Simulation summary

formula; space group; case; theory; remark; result
InGa3Te2Se2; P3m1; -1% biaxial strain parallel to (0001); PBE+D3(BJ); -; "lattice constant a 3.958 Å; lattice constant c 16.49 Å; density 5.472 g/cm³; mean distance to the nearest neighbour 2.573 Å; shortest distance from Ga to its first shell of neighbours 2.443 Å; longest distance from Ga to its first shell of neighbours 2.649 Å"
In4GaP3As2; R3m; +2.4% (0001) biaxial strain, out-of-plane dimension fixed; PET-MAD-S 1.6 (machine-learned potential); -; "energy relative to the unstrained cell 13.08 meV/atom; mean in-plane stress, positive in tension 3.211 GPa"
Co3PdSi4; R3; -; PBEsol; -; density of states within about 0.2 eV of the Fermi level 0.432 states/eV per atom
PdCdSb3; I4mm; -; rVV10; -; volume 26 Å³ per atom
In8SnSiO16; P-1; at a pressure of 6 GPa; PBE; -; mean electron mass 0.21 electron masses
CaCrGeO5; C2/c; -; PBE+U; -; net moment 0.2 μB per atom
Sc2InAlN4; Pmmm; -; r²SCAN; doubtful: it includes the strain energy of another functional's geometry; energy of formation -1.3 eV per atom
Y2Bi2Se3Te3; Cm; -4.5% (100) biaxial strain, out-of-plane dimension fixed; r2SCAN+D3(BJ); -; "mean distance to the nearest neighbour 2.876 Å; shortest distance from Te to its first shell of neighbours 2.940 Å; longest distance from Te to its first shell of neighbours 3.209 Å"